Relaxed structures from a DFT study of these cases:
- a 2-atom Zn cluster on monolayer 1T-PtSe2
- a single Zn adatom on monolayer 1T-PtSe2
- a 3-atom Zn cluster on monolayer 1T-PtSe2
- a 4-atom Zn cluster on monolayer 1T-PtSe2
- a 5-atom Zn cluster on monolayer 1T-PtSe2
- a 6-atom Zn cluster on monolayer 1T-PtSe2

They can include metastable forms and reference structures, such as a clean host or a free molecule. Learned potentials proposed many of the starting structures, and made any amorphous part.

A slab (Pt16Se32Zn3), relaxed in r2SCAN+rVV10:
51
Lattice="14.7368 0 0 7.3684 12.7624 0 0 0 21.2" pbc="T T F"
Se 11.099 8.469 1.941
Se 7.416 2.112 1.951
Se 11.033 2.113 1.976
Se 14.755 2.115 2.004
Se 3.683 2.151 2.001
Se 9.19 5.329 2.012
Se 12.898 5.34 1.973
Se 16.593 5.33 2.017
Se 14.749 8.493 1.958
Se 18.446 8.497 2.011
Se 9.188 11.691 1.999
Se 12.902 11.695 1.951
Se 16.598 11.698 1.961
Se 20.259 11.68 2.022
Se 5.504 5.316 2.057
Se 7.353 8.527 2.056
Pt 14.734 -0.001 3.34
Pt 5.547 3.165 3.329
Pt 9.209 3.19 3.316
Pt 12.882 3.198 3.299
Pt 16.578 3.193 3.337
Pt 11.054 6.381 3.314
Pt 14.738 6.404 3.314
Pt 9.245 9.565 3.318
Pt 12.906 9.568 3.279
Pt 16.583 9.57 3.307
Pt 11.072 12.751 3.286
Pt 14.745 12.755 3.281
Pt 18.401 12.751 3.318
Pt 7.362 6.385 3.363
Pt 18.404 6.406 3.376
Pt 20.233 9.575 3.382
Se 1.883 1.04 4.638
Se 5.548 1.029 4.624
Se 9.195 1.057 4.632
Se 11.044 4.259 4.643
Se 12.894 7.46 4.627
Se 11.091 10.63 4.619
Se 14.733 10.638 4.612
Se 12.852 1.059 4.666
Se 7.377 4.234 4.657
Se 3.645 4.279 4.745
Se 14.722 4.294 4.664
Se 5.519 7.447 4.702
Se 9.235 7.45 4.652
Se 16.549 7.466 4.675
Se 7.331 10.654 4.748
Se 18.385 10.652 4.68
Zn 16.586 3.705 6.466
Zn 21.658 12.49 6.462
Zn 15.481 1.69 7.202

A slab (Pt16Se32Zn3), relaxed in r2SCAN+rVV10:
51
Lattice="14.7368 0 0 7.3684 12.7624 0 0 0 21.2" pbc="T T F"
Se 3.67 2.135 2.008
Se 7.372 2.145 1.974
Se 11.053 2.118 2.022
Se 14.752 2.142 2.037
Se 5.508 5.313 2.005
Se 9.208 5.34 1.973
Se 12.899 5.315 2.015
Se 16.574 5.297 2.037
Se 7.369 8.508 1.972
Se 11.032 8.499 1.973
Se 14.746 8.512 2.021
Se 18.409 8.547 1.962
Se 9.205 11.716 2.004
Se 12.882 11.686 1.974
Se 16.635 11.668 1.968
Se 20.226 11.694 1.966
Pt 5.535 3.196 3.322
Pt 9.203 3.209 3.314
Pt 12.892 3.191 3.349
Pt 7.362 6.389 3.307
Pt 11.044 6.385 3.316
Pt 14.736 6.383 3.348
Pt 18.418 6.394 3.321
Pt 9.201 9.573 3.307
Pt 12.876 9.568 3.314
Pt 16.604 9.571 3.338
Pt 20.256 9.577 3.297
Pt 14.758 12.75 3.264
Pt 18.434 12.742 3.34
Pt 11.052 12.751 3.321
Pt 22.094 12.759 3.323
Pt 1.843 3.189 3.379
Se 5.543 1.051 4.587
Se 7.366 4.272 4.647
Se 5.525 7.457 4.632
Se 9.2 7.45 4.634
Se 12.879 7.454 4.65
Se 7.359 10.63 4.633
Se 11.036 10.627 4.647
Se 9.206 1.042 4.674
Se 1.888 1.072 4.727
Se 12.898 1.056 4.667
Se 3.699 4.209 4.727
Se 11.036 4.263 4.65
Se 14.727 4.26 4.685
Se 16.587 7.448 4.665
Se 14.754 10.649 4.673
Se 18.445 10.621 4.662
Zn 3.777 2.087 6.397
Zn 15.008 12.603 6.508
Zn 5.676 0.986 7.544

A slab (Pt16Se32Zn3), relaxed in r2SCAN+rVV10:
51
Lattice="14.7368 0 0 7.3684 12.7624 0 0 0 21.2" pbc="T T F"
Se 11.065 2.112 1.921
Se 14.717 2.148 1.865
Se 12.919 5.32 1.92
Se 3.715 2.131 2.002
Se 7.346 2.135 2.017
Se 16.598 5.325 1.969
Se 11.031 8.524 2.025
Se 14.737 8.524 1.988
Se 18.443 8.497 2.033
Se 9.222 11.665 2.005
Se 12.895 11.697 2.004
Se 16.567 11.692 1.985
Se 20.265 11.675 1.966
Se 5.552 5.331 2.068
Se 9.168 5.344 2.064
Se 7.369 8.478 2.073
Pt 12.902 3.19 3.235
Pt 3.682 -0.001 3.326
Pt 11.055 0.005 3.277
Pt 14.731 0.014 3.256
Pt 9.225 3.178 3.305
Pt 16.564 3.185 3.261
Pt 11.07 6.375 3.308
Pt 14.734 6.379 3.284
Pt 12.898 9.573 3.331
Pt 16.58 9.572 3.326
Pt 14.738 12.759 3.326
Pt 5.533 3.181 3.37
Pt 7.344 6.393 3.445
Pt 18.409 6.372 3.362
Pt 9.22 9.568 3.378
Pt 20.265 9.59 3.363
Se 1.81 1.079 4.6
Se 9.233 1.059 4.625
Se 12.901 1.081 4.576
Se 11.085 4.235 4.603
Se 14.724 4.241 4.579
Se 12.908 7.427 4.63
Se 16.553 7.438 4.649
Se 14.745 10.632 4.649
Se 18.414 10.667 4.647
Se 5.525 1.044 4.667
Se 3.678 4.235 4.71
Se 7.372 4.235 4.745
Se 5.457 7.483 4.746
Se 7.379 10.648 4.717
Se 11.068 10.646 4.672
Se 9.22 7.451 4.755
Zn 5.471 5.094 6.395
Zn 7.463 8.636 6.372
Zn 6.369 6.928 7.761

A slab (Pt16Se32Zn3), relaxed in r2SCAN+rVV10:
51
Lattice="14.7368 0 0 7.3684 12.7624 0 0 0 21.2" pbc="T T F"
Se 11.082 8.525 1.874
Se 14.723 8.489 1.931
Se 12.871 11.697 1.931
Se 3.683 2.141 1.99
Se 7.384 2.143 2.017
Se 14.716 2.115 2.03
Se 5.526 5.317 2.003
Se 9.202 5.291 2.004
Se 12.894 5.3 1.971
Se 16.59 5.31 1.99
Se 7.341 8.515 2.004
Se 18.442 8.514 2.017
Se 9.195 11.707 1.971
Se 11.051 2.103 2.06
Se 16.616 11.72 2.055
Se 20.241 11.71 2.059
Pt 12.89 9.569 3.248
Pt 5.523 3.191 3.329
Pt 16.577 3.189 3.327
Pt 3.683 6.378 3.329
Pt 7.371 6.383 3.325
Pt 11.058 6.397 3.265
Pt 14.736 6.385 3.288
Pt 9.227 9.569 3.265
Pt 16.564 9.559 3.308
Pt 11.055 12.76 3.288
Pt 14.718 12.757 3.308
Pt 11.075 0.013 3.427
Pt 9.2 3.188 3.368
Pt 12.891 3.207 3.359
Pt 20.256 9.564 3.368
Pt 7.381 12.751 3.358
Se 5.513 1.049 4.631
Se 3.677 4.25 4.65
Se 16.56 7.441 4.631
Se 9.239 7.461 4.604
Se 12.89 7.461 4.587
Se 11.064 10.623 4.587
Se 14.709 10.62 4.609
Se 1.866 1.055 4.65
Se 9.2 1.069 4.737
Se 12.956 1.099 4.734
Se 7.355 4.264 4.667
Se 11.038 4.263 4.713
Se 14.742 4.279 4.651
Se 5.529 7.428 4.667
Se 7.369 10.618 4.713
Se 18.421 10.624 4.737
Zn 10.924 2.27 6.381
Zn 20.323 11.516 6.38
Zn 12.025 0.561 7.763

A slab (Pt16Se32Zn3), relaxed in PBEsol:
51
Lattice="14.8016 0 0 7.4008 12.8186 0 0 0 21.2933" pbc="T T F"
Se 7.449 2.122 1.997
Se 11.08 2.124 2.023
Se 14.817 2.127 2.046
Se 3.699 2.158 2.044
Se 12.953 5.367 2.023
Se 11.143 8.509 1.995
Se 14.812 8.53 2.005
Se 9.231 11.742 2.044
Se 12.958 11.746 1.999
Se 16.67 11.749 2.005
Se 5.529 5.342 2.098
Se 9.233 5.352 2.061
Se 16.665 5.354 2.061
Se 18.523 8.534 2.051
Se 7.388 8.564 2.098
Se 20.348 11.733 2.061
Pt 5.571 3.18 3.34
Pt 9.25 3.204 3.336
Pt 12.939 3.212 3.315
Pt 11.101 6.41 3.336
Pt 14.802 6.431 3.332
Pt 9.283 9.608 3.337
Pt 12.964 9.611 3.297
Pt 16.657 9.612 3.32
Pt 11.119 12.808 3.303
Pt 14.81 12.81 3.296
Pt 18.484 12.808 3.331
Pt 14.798 0 3.353
Pt 16.65 3.208 3.352
Pt 7.394 6.413 3.379
Pt 18.486 6.433 3.39
Pt 20.324 9.617 3.391
Se 1.887 1.047 4.624
Se 5.572 1.035 4.607
Se 9.236 1.06 4.616
Se 12.912 1.064 4.647
Se 7.407 4.253 4.643
Se 11.094 4.277 4.632
Se 14.786 4.309 4.646
Se 9.271 7.483 4.641
Se 12.951 7.494 4.617
Se 11.14 10.679 4.607
Se 14.802 10.683 4.599
Se 3.671 4.292 4.714
Se 5.543 7.481 4.684
Se 16.623 7.497 4.661
Se 7.37 10.698 4.716
Se 18.471 10.698 4.662
Zn 16.669 3.712 6.434
Zn 21.76 12.544 6.432
Zn 15.532 1.708 7.172

A slab (Pt16Se32Zn3), relaxed in rev-vdW-DF2:
51
Lattice="14.8747 0 0 7.4374 12.8819 0 0 0 21.3984" pbc="T T F"
Se 7.446 2.146 1.996
Se 11.156 2.139 2.013
Se 3.697 2.167 2.046
Se 5.567 5.371 2.046
Se 9.288 5.373 2.021
Se 13.024 5.373 2.015
Se 7.429 8.597 2.047
Se 11.161 8.581 2
Se 14.884 8.604 1.994
Se 18.607 8.582 2.037
Se 9.267 11.817 2.047
Se 13.034 11.796 1.982
Se 16.724 11.791 1.992
Se 14.896 2.135 2.07
Se 16.736 5.346 2.064
Se 20.472 11.818 2.064
Pt 5.585 3.214 3.35
Pt 9.295 3.22 3.337
Pt 13.007 3.225 3.345
Pt 11.156 6.443 3.338
Pt 14.871 6.454 3.345
Pt 13.021 9.661 3.323
Pt 16.735 9.661 3.343
Pt 11.167 12.875 3.33
Pt 14.877 12.877 3.32
Pt 18.579 12.879 3.341
Pt 0.002 0.002 3.418
Pt 1.859 3.218 3.417
Pt 7.435 6.443 3.363
Pt 18.588 6.445 3.381
Pt 9.306 9.659 3.353
Pt 20.446 9.665 3.382
Se 1.888 1.057 4.727
Se 5.591 1.054 4.657
Se 9.286 1.071 4.658
Se 12.997 1.105 4.718
Se 3.739 4.299 4.723
Se 7.443 4.286 4.675
Se 11.149 4.298 4.665
Se 14.839 4.292 4.719
Se 5.579 7.514 4.702
Se 9.306 7.513 4.676
Se 13.013 7.523 4.661
Se 16.717 7.526 4.69
Se 7.441 10.715 4.726
Se 11.179 10.733 4.658
Se 14.873 10.737 4.657
Se 18.573 10.747 4.689
Zn 14.999 2.07 6.673
Zn 16.88 3.847 7.226
Zn 21.823 12.432 7.211

A slab (Pt16Se32Zn3), relaxed in PBEsol:
51
Lattice="14.8016 0 0 7.4008 12.8186 0 0 0 21.2933" pbc="T T F"
Se 11.13 8.562 1.903
Se 3.699 2.151 2.025
Se 5.551 5.341 2.037
Se 9.243 5.304 2.043
Se 12.95 5.312 2.013
Se 16.663 5.333 2.024
Se 14.79 8.527 1.965
Se 7.364 8.557 2.043
Se 9.225 11.764 2.014
Se 12.929 11.75 1.966
Se 11.103 2.101 2.131
Se 14.775 2.121 2.087
Se 7.425 2.15 2.063
Se 18.526 8.56 2.063
Se 16.703 11.78 2.115
Se 20.322 11.77 2.132
Pt 12.947 9.611 3.25
Pt 1.85 3.204 3.336
Pt 5.548 3.206 3.334
Pt 3.7 6.407 3.333
Pt 7.403 6.41 3.329
Pt 11.106 6.422 3.266
Pt 14.801 6.411 3.292
Pt 9.265 9.612 3.267
Pt 16.637 9.602 3.32
Pt 11.102 12.817 3.293
Pt 14.784 12.812 3.32
Pt 9.244 3.201 3.396
Pt 12.949 3.218 3.391
Pt 20.346 9.61 3.396
Pt 7.411 12.81 3.392
Pt 11.122 0.012 3.487
Se 1.883 1.065 4.635
Se 5.535 1.054 4.606
Se 3.696 4.271 4.624
Se 7.383 4.287 4.645
Se 14.815 4.303 4.634
Se 5.554 7.455 4.645
Se 9.281 7.495 4.573
Se 12.945 7.494 4.559
Se 16.632 7.471 4.606
Se 11.112 10.668 4.559
Se 14.769 10.663 4.588
Se 9.222 1.075 4.741
Se 11.09 4.298 4.695
Se 7.417 10.66 4.695
Se 18.493 10.653 4.741
Se 13.016 1.106 4.761
Zn 20.396 11.578 6.35
Zn 10.974 2.262 6.35
Zn 12.105 0.58 7.788

A slab (Pt16Se32Zn3), relaxed in rev-vdW-DF2:
51
Lattice="14.8747 0 0 7.4374 12.8819 0 0 0 21.3984" pbc="T T F"
Se 11.185 8.605 1.898
Se 3.719 2.162 2.021
Se 7.455 2.163 2.049
Se 9.286 5.335 2.03
Se 13.019 5.343 2.001
Se 5.576 5.366 2.034
Se 16.747 5.36 2.021
Se 7.403 8.595 2.03
Se 14.86 8.567 1.959
Se 18.616 8.595 2.049
Se 9.277 11.823 2.001
Se 12.99 11.806 1.959
Se 11.155 2.123 2.098
Se 14.854 2.135 2.066
Se 16.773 11.831 2.081
Se 20.431 11.819 2.098
Pt 14.874 6.442 3.32
Pt 11.161 6.453 3.288
Pt 9.309 9.66 3.288
Pt 13.011 9.659 3.278
Pt 16.721 9.651 3.336
Pt 11.157 12.881 3.32
Pt 14.859 12.876 3.336
Pt 1.859 3.22 3.361
Pt 5.576 3.222 3.362
Pt 9.291 3.219 3.407
Pt 13.013 3.232 3.398
Pt 3.719 6.439 3.362
Pt 7.439 6.442 3.353
Pt 20.448 9.657 3.407
Pt 7.446 12.874 3.398
Pt 11.173 0.01 3.466
Se 9.326 7.531 4.628
Se 13.008 7.528 4.615
Se 11.164 10.721 4.615
Se 14.849 10.72 4.639
Se 1.884 1.068 4.688
Se 5.567 1.057 4.663
Se 3.713 4.291 4.685
Se 7.425 4.306 4.701
Se 11.149 4.326 4.727
Se 14.882 4.319 4.688
Se 5.582 7.498 4.701
Se 16.715 7.513 4.663
Se 7.462 10.713 4.727
Se 9.274 1.072 4.764
Se 13.067 1.103 4.774
Se 18.581 10.715 4.764
Zn 11.008 2.285 6.546
Zn 20.498 11.61 6.546
Zn 12.201 0.603 8.088

A slab (Pt16Se32Zn4), relaxed in r2SCAN+rVV10:
52
Lattice="14.7368 0 0 7.3684 12.7624 0 0 0 21.2" pbc="T T F"
Se 3.681 2.204 1.927
Se 16.593 5.295 1.945
Se 20.342 11.644 1.946
Se 7.387 2.125 2.026
Se 11.022 2.143 2.032
Se 14.728 2.124 1.993
Se 5.525 5.316 1.951
Se 9.235 5.283 2.046
Se 12.866 5.321 2.036
Se 11.044 8.491 2.043
Se 14.714 8.523 1.992
Se 18.427 8.522 1.978
Se 7.383 8.626 1.955
Se 9.219 11.672 1.994
Se 12.896 11.694 2.008
Se 16.573 11.711 1.997
Pt 3.689 0.045 3.279
Pt 5.513 3.198 3.301
Pt 12.898 3.178 3.342
Pt 16.578 3.193 3.301
Pt 3.684 6.38 3.279
Pt 7.358 6.398 3.266
Pt 14.751 6.381 3.299
Pt 5.529 9.571 3.326
Pt 12.899 9.568 3.349
Pt 16.58 9.573 3.307
Pt 18.453 12.744 3.284
Pt 7.385 12.756 3.314
Pt 14.722 12.759 3.346
Pt 9.206 3.18 3.401
Pt 11.04 6.37 3.394
Pt 9.203 9.577 3.36
Se 12.904 1.034 4.634
Se 1.862 1.077 4.626
Se 3.677 4.266 4.616
Se 14.752 4.258 4.637
Se 5.525 7.434 4.611
Se 16.591 7.438 4.616
Se 18.426 10.628 4.631
Se 9.182 1.011 4.718
Se 5.519 1.097 4.659
Se 7.301 4.235 4.702
Se 11.068 4.242 4.733
Se 9.147 7.429 4.683
Se 12.911 7.443 4.711
Se 7.363 10.646 4.662
Se 11.057 10.627 4.717
Se 14.746 10.627 4.658
Zn 8.267 2.594 6.421
Zn 11.254 8.748 6.377
Zn 9.565 4.462 7.198
Zn 10.337 6.754 7.356

A slab (Pt16Se32Zn4), relaxed in r2SCAN+rVV10:
52
Lattice="14.7368 0 0 7.3684 12.7624 0 0 0 21.2" pbc="T T F"
Se 3.71 2.082 1.939
Se 7.329 2.089 1.917
Se 9.215 5.407 1.919
Se 7.426 8.485 1.947
Se 11.099 2.095 2.005
Se 14.716 2.139 2.025
Se 5.512 5.324 1.96
Se 12.896 5.304 2.04
Se 16.554 5.338 1.996
Se 11.059 8.491 2.01
Se 18.393 8.524 2.001
Se 9.21 11.688 2.008
Se 12.908 11.749 1.975
Se 16.593 11.7 2.041
Se 20.238 11.718 2.031
Se 14.726 8.516 2.068
Pt 9.191 3.206 3.202
Pt 7.359 0.019 3.324
Pt 1.86 3.186 3.289
Pt 5.522 3.182 3.269
Pt 7.362 6.385 3.287
Pt 11.033 6.379 3.333
Pt 18.418 6.385 3.307
Pt 5.545 9.561 3.287
Pt 9.224 9.562 3.329
Pt 12.882 9.594 3.338
Pt 7.374 12.761 3.339
Pt 11.056 12.753 3.319
Pt 11.057 0.012 3.391
Pt 12.892 3.176 3.38
Pt 14.739 6.373 3.369
Pt 16.586 9.573 3.375
Se 1.86 1.068 4.636
Se 5.518 1.08 4.631
Se 9.178 1.139 4.647
Se 3.698 4.246 4.604
Se 7.372 4.247 4.569
Se 10.963 4.226 4.631
Se 5.535 7.438 4.618
Se 9.191 7.435 4.645
Se 7.368 10.616 4.631
Se 12.918 1.056 4.726
Se 14.758 4.252 4.707
Se 16.593 7.434 4.677
Se 11.058 10.64 4.659
Se 18.433 10.622 4.719
Se 14.785 10.697 4.742
Se 12.877 7.345 4.769
Zn 16.72 11.781 6.294
Zn 12.937 5.168 6.361
Zn 11.865 3.077 7.112
Zn 10.606 0.944 7.204

A slab (Pt16Se32Zn4), relaxed in r2SCAN+rVV10:
52
Lattice="14.7368 0 0 7.3684 12.7624 0 0 0 21.2" pbc="T T F"
Se 14.722 8.557 1.934
Se 12.945 11.654 1.927
Se 16.558 11.691 1.934
Se 3.656 2.141 2.011
Se 7.369 2.138 1.987
Se 11.077 2.141 2.016
Se 14.735 2.124 2.041
Se 5.534 5.324 2.003
Se 9.206 5.324 2.011
Se 12.891 5.306 2.015
Se 16.576 5.299 2.007
Se 7.37 8.514 2.026
Se 11.044 8.499 2.003
Se 18.432 8.506 1.986
Se 9.204 11.698 2.011
Se 20.272 11.7 2.01
Pt 5.525 3.192 3.321
Pt 9.211 3.191 3.326
Pt 7.368 6.383 3.346
Pt 11.053 6.38 3.338
Pt 14.738 6.407 3.292
Pt 18.42 6.383 3.32
Pt 9.225 9.571 3.346
Pt 12.894 9.571 3.309
Pt 16.573 9.578 3.281
Pt 20.248 9.571 3.341
Pt 7.368 12.761 3.348
Pt 11.075 12.751 3.285
Pt 14.74 12.758 3.286
Pt 18.406 12.754 3.3
Pt 12.894 3.192 3.371
Pt 16.578 3.194 3.369
Se 5.534 1.048 4.619
Se 9.202 1.052 4.631
Se 12.907 7.455 4.642
Se 16.569 7.464 4.621
Se 11.082 10.643 4.641
Se 14.742 10.638 4.612
Se 18.388 10.635 4.635
Se 1.858 1.042 4.703
Se 12.872 1.037 4.693
Se 7.367 4.245 4.653
Se 3.694 4.263 4.662
Se 11.043 4.257 4.674
Se 14.736 4.269 4.717
Se 5.514 7.443 4.662
Se 9.219 7.443 4.672
Se 7.368 10.635 4.688
Zn 14.849 2.472 6.532
Zn 7.376 12.46 6.761
Zn 1.406 1.244 8.325
Zn 13.447 1.353 8.291

A slab (Pt16Se32Zn4), relaxed in r2SCAN+rVV10:
52
Lattice="14.7368 0 0 7.3684 12.7624 0 0 0 21.2" pbc="T T F"
Se 3.684 2.187 1.92
Se 16.58 5.324 1.948
Se 20.319 11.679 1.939
Se 7.383 2.122 2.027
Se 11.023 2.137 2.041
Se 14.728 2.126 1.979
Se 5.525 5.313 1.953
Se 12.865 5.318 2.044
Se 11.051 8.488 2.047
Se 14.717 8.524 2.005
Se 18.419 8.525 1.967
Se 7.414 8.569 1.965
Se 9.227 11.668 1.988
Se 12.901 11.687 2.017
Se 16.568 11.715 2.011
Se 9.235 5.286 2.05
Pt 3.689 0.042 3.282
Pt 5.508 3.196 3.3
Pt 12.899 3.176 3.344
Pt 16.58 3.2 3.278
Pt 7.359 6.389 3.286
Pt 14.744 6.38 3.312
Pt 18.419 6.387 3.277
Pt 5.538 9.576 3.289
Pt 16.582 9.575 3.315
Pt 18.449 12.745 3.302
Pt 7.383 12.759 3.299
Pt 9.207 3.18 3.397
Pt 11.039 6.37 3.4
Pt 9.208 9.571 3.361
Pt 12.902 9.565 3.357
Pt 14.716 12.76 3.355
Se 12.916 1.036 4.639
Se 1.85 1.086 4.615
Se 3.669 4.268 4.608
Se 14.758 4.252 4.634
Se 5.523 7.447 4.603
Se 16.593 7.439 4.623
Se 7.357 10.646 4.641
Se 18.443 10.623 4.623
Se 9.175 1.02 4.719
Se 5.504 1.097 4.656
Se 7.307 4.244 4.687
Se 11.062 4.242 4.738
Se 9.158 7.434 4.697
Se 12.906 7.439 4.711
Se 11.058 10.621 4.715
Se 14.747 10.628 4.669
Zn 11.207 8.757 6.435
Zn 8.286 2.593 6.51
Zn 9.571 4.5 7.219
Zn 10.382 6.765 7.48

A slab (Pt16Se32Zn4), relaxed in r2SCAN+rVV10:
52
Lattice="14.7368 0 0 7.3684 12.7624 0 0 0 21.2" pbc="T T F"
Se 3.704 2.095 1.937
Se 7.332 2.081 1.917
Se 5.506 5.329 1.947
Se 9.232 5.373 1.918
Se 7.412 8.504 1.935
Se 11.106 2.096 2.011
Se 14.714 2.136 2.039
Se 12.902 5.307 2.044
Se 16.554 5.337 2.008
Se 11.059 8.495 1.99
Se 18.392 8.521 2.008
Se 9.2 11.703 1.999
Se 12.91 11.699 1.993
Se 16.591 11.697 2.045
Se 20.242 11.714 2.04
Se 14.738 8.51 2.073
Pt 9.193 3.201 3.212
Pt 7.357 0.014 3.327
Pt 1.86 3.184 3.297
Pt 5.521 3.187 3.259
Pt 7.368 6.386 3.26
Pt 11.035 6.384 3.326
Pt 18.42 6.383 3.314
Pt 5.543 9.559 3.295
Pt 9.219 9.569 3.307
Pt 11.057 12.756 3.306
Pt 11.059 0.01 3.391
Pt 12.89 3.179 3.39
Pt 14.74 6.375 3.378
Pt 12.885 9.581 3.351
Pt 16.586 9.573 3.382
Pt 7.372 12.76 3.351
Se 1.865 1.07 4.637
Se 5.513 1.084 4.622
Se 9.177 1.145 4.637
Se 3.707 4.243 4.61
Se 10.967 4.24 4.636
Se 7.369 4.253 4.56
Se 5.548 7.433 4.611
Se 9.185 7.442 4.622
Se 7.375 10.612 4.636
Se 12.911 1.054 4.734
Se 14.754 4.253 4.716
Se 12.871 7.38 4.744
Se 16.597 7.433 4.688
Se 11.039 10.643 4.657
Se 18.426 10.622 4.719
Se 14.787 10.693 4.75
Zn 12.938 5.185 6.398
Zn 16.744 11.756 6.394
Zn 10.569 0.99 7.219
Zn 11.811 3.136 7.191

A slab (Pt16Se32Zn4), relaxed in r2SCAN+rVV10:
52
Lattice="14.7368 0 0 7.3684 12.7624 0 0 0 21.2" pbc="T T F"
Se 7.461 2.073 1.896
Se 11.046 2.114 1.945
Se 16.587 11.711 1.944
Se 14.765 2.124 1.998
Se 3.668 2.199 1.985
Se 5.466 5.301 1.987
Se 9.219 5.346 2.013
Se 12.884 5.336 2.017
Se 16.58 5.316 2.012
Se 7.388 8.52 2.015
Se 11.057 8.504 2.046
Se 14.719 8.508 2.017
Se 18.436 8.486 1.995
Se 9.214 11.679 2.021
Se 12.868 11.683 2.017
Se 20.276 11.691 1.985
Pt 3.681 0.033 3.313
Pt 7.375 0.001 3.285
Pt 11.052 0 3.285
Pt 5.561 3.172 3.264
Pt 9.213 3.184 3.286
Pt 12.888 3.18 3.297
Pt 7.345 6.37 3.311
Pt 14.74 6.378 3.347
Pt 18.41 6.391 3.349
Pt 5.529 9.571 3.324
Pt 16.586 9.582 3.298
Pt 7.37 12.761 3.327
Pt 16.565 3.194 3.354
Pt 11.053 6.372 3.373
Pt 9.209 9.571 3.366
Pt 12.903 9.575 3.37
Se 5.55 1.08 4.609
Se 9.211 1.063 4.603
Se 12.882 1.065 4.625
Se 7.368 4.228 4.607
Se 11.047 4.219 4.648
Se 18.415 10.645 4.625
Se 14.761 10.657 4.646
Se 1.843 1.067 4.657
Se 14.704 4.248 4.683
Se 3.621 4.293 4.748
Se 5.525 7.441 4.652
Se 12.924 7.427 4.688
Se 9.214 7.451 4.721
Se 16.572 7.467 4.683
Se 7.354 10.642 4.664
Se 11.049 10.617 4.73
Zn 16.67 5.279 6.38
Zn 10.844 8.625 6.452
Zn 12.652 7.399 7.523
Zn 14.786 6.188 7.595

A slab (Pt16Se32Zn4), relaxed in r2SCAN+rVV10:
52
Lattice="14.7368 0 0 7.3684 12.7624 0 0 0 21.2" pbc="T T F"
Se 9.214 5.313 1.944
Se 3.687 2.127 2.023
Se 7.374 2.115 2.032
Se 14.731 2.129 2.025
Se 11.054 2.185 1.963
Se 5.504 5.314 2.026
Se 12.857 5.284 1.95
Se 16.592 5.321 2.035
Se 7.373 8.495 1.973
Se 11.051 8.51 1.959
Se 14.739 8.496 2.014
Se 18.415 8.49 1.994
Se 9.22 11.701 1.988
Se 12.891 11.685 2.009
Se 16.561 11.701 1.992
Se 20.273 11.706 1.976
Pt 11.048 0.036 3.281
Pt 1.841 3.187 3.349
Pt 9.225 3.216 3.322
Pt 12.883 3.21 3.334
Pt 7.371 6.381 3.309
Pt 11.045 6.377 3.284
Pt 14.72 6.368 3.316
Pt 12.879 9.55 3.316
Pt 5.546 9.566 3.296
Pt 9.217 9.564 3.296
Pt 16.585 9.573 3.32
Pt 7.372 12.751 3.329
Pt 11.052 12.754 3.333
Pt 5.529 3.187 3.353
Pt 3.687 6.38 3.367
Pt 14.733 12.75 3.351
Se 11.05 4.29 4.643
Se 9.216 7.442 4.622
Se 12.876 7.423 4.631
Se 7.376 10.612 4.638
Se 11.044 10.618 4.644
Se 18.458 10.64 4.584
Se 1.837 1.048 4.662
Se 5.524 1.05 4.668
Se 9.236 1.105 4.693
Se 12.871 1.077 4.68
Se 3.685 4.247 4.681
Se 7.38 4.269 4.655
Se 14.729 4.26 4.662
Se 5.508 7.475 4.701
Se 16.62 7.48 4.726
Se 14.741 10.606 4.683
Zn 18.345 8.676 6.418
Zn 10.973 0.137 6.498
Zn 16.524 10.817 6.821
Zn 19.008 10.751 7.595

A slab (Pt16Se32Zn4), relaxed in PBEsol:
52
Lattice="14.8016 0 0 7.4008 12.8186 0 0 0 21.2933" pbc="T T F"
Se 11.1 2.194 2.013
Se 9.256 5.342 1.99
Se 12.916 5.308 1.998
Se 7.418 8.529 2.013
Se 18.494 8.525 2.023
Se 11.106 8.553 2.016
Se 9.263 11.753 2.041
Se 16.628 11.755 2.036
Se 20.366 11.763 2.012
Se 3.699 2.132 2.069
Se 7.406 2.118 2.079
Se 14.795 2.136 2.073
Se 5.53 5.338 2.063
Se 16.664 5.34 2.069
Se 14.798 8.54 2.061
Se 12.949 11.735 2.067
Pt 11.098 0.033 3.292
Pt 9.26 3.232 3.337
Pt 7.401 6.41 3.322
Pt 11.094 6.405 3.3
Pt 14.786 6.397 3.325
Pt 5.57 9.606 3.292
Pt 9.259 9.607 3.318
Pt 12.94 9.595 3.349
Pt 16.662 9.615 3.331
Pt 7.403 12.807 3.347
Pt 1.848 3.202 3.366
Pt 5.552 3.201 3.362
Pt 12.939 3.221 3.353
Pt 3.701 6.408 3.373
Pt 11.101 12.811 3.358
Pt 14.799 12.805 3.378
Se 7.406 4.29 4.639
Se 11.096 4.308 4.628
Se 14.792 4.282 4.646
Se 9.255 7.473 4.607
Se 12.935 7.451 4.62
Se 7.399 10.655 4.619
Se 11.092 10.667 4.643
Se 18.547 10.687 4.557
Se 1.844 1.056 4.651
Se 5.548 1.062 4.66
Se 9.276 1.107 4.669
Se 12.926 1.074 4.665
Se 3.703 4.268 4.659
Se 5.529 7.513 4.671
Se 16.681 7.503 4.687
Se 14.823 10.651 4.681
Zn 18.388 8.703 6.406
Zn 10.996 0.099 6.456
Zn 16.69 10.839 6.78
Zn 19.215 10.787 7.549
